Calculated properties

Within DD-RSH-CAM, CaBe2N2 [I4/mcm] is found to have a computed energy band gap of 4.47 eV.
Within DFT-r2SCAN, Sc5Si3 [P63/mcm] is found to have a signed spin polarisation of the current (majority +, minority −) of 0.0 %, an ωp,min over all directions of 1.71 eV, an intraband plasma frequency maximised over crystal directions of 1.83 eV, a resistivity scaling figure of merit ρ0 × λ of 32.7 10⁻¹⁶ Ω m², a ρλ along the best axis of 31.2 10⁻¹⁶ Ω m² and a resistivity–mean free path product along the least favorable axis of 33.5 10⁻¹⁶ Ω m².
Y3Sc3RuTe2 [P-62m] was studied in DFT-PBE, where its V/N equals 24.6 Å^3/atom.
Within DFT-HSE06, tetragonal LiRaCl3 [P4/mbm, #127] is found to have an E_f of -2.37 eV/atom.
Within HSE06+TS, orthorhombic zirconium pentatelluride (ZrTe5) [Cmcm, #63] (scheme: MBD-FI, parts: layers) is found to have an exfoliation energy per unit area (HSE06+TS-vdW) of 18.7 meV Å⁻².
Within DFT-PBEsol, cubic Pd2BeAl [Fm-3m, #225] is found to have a V/N of 12.7 Å^3/atom.
tetragonal K2GeBr6 [I4/m, #87] was studied in r2SCAN+rVV10, where its V/N equals 29.9 Å^3/atom.
skutterudite iridium triarsenide was studied in DFT-r2SCAN, where its E_f equals -0.49 eV/atom.